Simulation summary

formula & symmetry & case & functional & density of states within about 0.4 eV of the Fermi level [states/eV per atom] \\
\hline
TiTaC & Imma, #74 & neutral tantalum vacancy, 24-site supercell & GGA-PBEsol & 0.575 \\